Calculated properties

When a gain peak (mostly the scissor of BH2 bonded to two Ge) in the infrared difference spectrum (after less before, reacting groups only, field normal to the surface, 20 cm-1 line width) of the step BH3(g) → BH2* + H* (at the two atoms of one dimer (bare Ge and bare Ge)) on bare Si(001)-2×1 (slab model with a cell area of 2.4 nm²) is calculated with r2SCAN+rVV10 (remark: not checked against measurements; this method's intensities are noisy on Si and Ge, and weak ones by twofold or more; the product may have lower forms), the per-cell gain in infrared absorption intensity, given as that of one equally tall line is 8.5 km/mol.